- amorphous TiO₂ with 4.1 OH/nm², tetrakis(dimethylamido)hafnium adsorbed on a full inhibitor layer of acetic acid (bound by AcOH + OH* → C2H3O2* + H2O; 4.1 per nm²), cell footprint 1.46 nm²: transition-state theory on optB88-vdW//r2SCAN+rVV10 (remark: not checked against measurements; one patch of a glass that a learned potential made; with estimated vibrations) log10 of the molecular desorption rate constant in s⁻¹ at 150 °C 8.8, log10 of the molecular desorption rate constant in s⁻¹ at 250 °C 11.3, log10 of the molecular desorption rate constant in s⁻¹ at 350 °C 13.1
- CHCHCHCHC(ads) on Si-terminated MoSi₂(112), tetragonal phase: rev-vdW-DF2 (remark: this method missed its lab check; the surface itself rearranges) formation energy ΔEf with respect to gaseous CH₄ and H₂ 5.08 eV
- amorphous GaZnO_x (Ga/Zn = 1/2), O atom (bonded to 1 Ga and 3 Zn; 3.49 Å from the defect) at interstitial H (charge -1; as a hydroxyl; nearest metals Zn at 2.3 Å, Zn at 2.4 Å, Ga at 2.6 Å, Ga at 2.6 Å and Ga at 2.9 Å): DFT-r2SCAN (remark: such values missed their lab check; a learned potential made the glass; metals trap two of the electrons, and in HSE06 such forms are almost never as stable as charge +1; the sign means little, as η is near 1) ¹⁷O quadrupolar coupling constant C_Q -2.89 MHz, electric field gradient asymmetry parameter 0.96
- amorphous InZnO_x (In/Zn = 2/1), O atom (neighbours In at 2.09 Å (which has 5 O), In at 2.16 Å (4 O), In at 2.19 Å (5 O), In at 2.24 Å (6 O); 3.03 Å from the defect) at an O vacancy (charge +1; the missing O was bonded to 1 In and 2 Zn; nearest metals Zn at 1.8 Å, In at 2.1 Å, Zn at 2.5 Å, In at 3.5 Å and In at 3.5 Å): DFT-r2SCAN (remark: a learned potential made the glass; this form is never the stable one in HSE06) s-orbital spin population in the atom's PAW sphere 0.005 electrons, p-orbital spin population in the atom's PAW sphere 0.085 electrons
- hydroxylated (-111) surface of monoclinic HfO₂ with 2.3 terminal and 2.3 bridging OH groups per nm², F atom (in F5W; bonded to W, and to Hf of the surface; F-W 2.10 Å, F-surface Hf 2.13 Å; one of 2 alike) of the adsorbed product of the step O-H* + WF6 → O-WF5* + HF, θ = 0.76 nm⁻²: r2SCAN+rVV10 (remark: the product may have lower forms) perpendicular height above the outermost heavy atom of the adsorbate-free substrate 0.3 angstrom
- neutral Ni atom interacting with a neutral W atom in vacuum, lowest electronic state found, head-on collision, vs. center-of-mass energy: scalar-relativistic PBE0 (remark: not checked against measurements) closest-approach distance at 300 eV 0.851 angstrom, closest-approach distance at 1000 eV 0.645 angstrom, closest-approach distance at 3000 eV 0.4711 angstrom
- wurtzite ZnO (11-20) slab model (space group P63mc, 10 cation layers, no substrate), adsorbate density 4 H₂O/29 Å² on each face: LDA on r2SCAN+rVV10 geometries (remark: not checked against measurements; some molecules are loosely bound and turn easily; sensitive to the arrangement of H) absolute difference in E_vac between the top and bottom surfaces 0.00 eV
- otherwise H-covered Si(001)-2×1, reaction SiH3Cl(g) → SiH2Cl* + H* (dissociative adsorption) at the two atoms of one dimer (bare Ge and bare Ge), 2.36 nm² cell: ωB97M-V//r2SCAN+rVV10 (remark: r2SCAN+rVV10 missed its lab check on barriers) activation energy from the adsorbed state 0.52 eV, apparent barrier referenced to separated reactants 0.10 eV, Ea,rev 2.09 eV, Ea,overall (largest energy increase from any state to a later one) 0.52 eV
- CdPt₅P [#123], relaxed using the r2SCAN functional: r2SCAN + Boltzmann transport with a constant mean free path (remark: not checked against measurements) orbital MR (B ⊥ I, Bλ = 100 T nm, three-axis average) 1.5 %, orbital MR (B ⊥ I, Bλ = 1000 T nm, three-axis average) 34 %, orbital LMR at B × MFP = 100 T nm (mean of three axes) 0.47 %, orbital LMR at B × MFP = 1000 T nm (mean of three axes) 13 %
- reaction 3/2 NiAl(s) + Ni(CH2CHCH2)2(g) → 1/2 Ni5Al3(s) + 7/2 C(s) + 5/2 CH4(g): RPBE//rev-vdW-DF2 (remark: this method missed its lab check, putting depositions too far uphill) reaction energy (electronic) -3.55 eV, reaction free energy at 200 °C with each gas at 1 bar -4.29 eV, reaction free energy at 300 °C with each gas at 1 bar -4.43 eV, reaction free energy at 400 °C with each gas at 1 bar -4.57 eV
- isolated system of two neutral tin atoms, lowest-lying state found, unrestricted orbitals: scalar-relativistic r2SCAN number of excess majority-spin electrons at a distance of 0.8 Å 2, number of excess majority-spin electrons at a distance of 1 Å 0.00, number of excess majority-spin electrons at a distance of 1.1 Å 0.00, number of excess majority-spin electrons at a distance of 1.2 Å 0.00, number of excess majority-spin electrons at a distance of 1.3 Å 0.00, number of excess majority-spin electrons at a distance of 1.4 Å 0.00
- complex of WH(O)F₃ with SiH₃SiH₂F formed when WOF₄ and Si₂H₆ exchange ligands in the gas phase, in the singlet electronic state: ωB97X-D3(BJ) S_rel (298 K, 1 bar, separated reactants as zero) -137.9 J/(mol K), net charge of the first reactant fragment from Hirshfeld population analysis -0.14 e